First-principles data

According to r2SCAN, orthorhombic scandium beryllium silicide (Sc2BeSi3) in #69 has a formation energy of -0.6 eV atom⁻¹.
At the r2SCAN level, monoclinic indium niobium oxide (InNbO3) in #14 shows a formation energy of -2.3 eV atom⁻¹.
According to r2SCAN, tetragonal tantalum tungsten silicide (Ta2WSi) in #133 has a formation energy of -0.4 eV atom⁻¹.
According to r2SCAN, Ga2TiO2 in C2221 has a formation energy of -1.9 eV atom⁻¹.
According to r2SCAN+rVV10, monoclinic aluminum tin oxide (Al2SnO4) in #14 (no spin) has a formation energy of -2.8 eV atom⁻¹.
At the r2SCAN level, LaHfNbO5 in P42/m shows a formation energy of -3.1 eV atom⁻¹.
At the r2SCAN+rVV10 level, trigonal bismuth platinum titanium oxide (BiPtTiO6) in #147 shows a formation energy of -1.7 eV atom⁻¹.
At the r2SCAN+rVV10 level, monoclinic zinc gallium selenide (ZnGaSe2) in #6 shows a formation energy of -0.7 eV atom⁻¹.
According to HSE06, trigonal NiCm2HfAs2F4 in #156 has a formation energy of -2.7 eV atom⁻¹.
At the r2SCAN level, tetragonal yttrium manganese carbide (YMn4C3) in #123 shows a formation energy of 0.0 eV atom⁻¹.
At the r2SCAN+rVV10 level, triclinic palladium tin sulfide (Pd2SnS12) in #2 shows a formation energy of -0.2 eV atom⁻¹.
According to r2SCAN, tetragonal scandium magnesium silicide (Sc4MgSi2) in #123 has a formation energy of -0.4 eV atom⁻¹.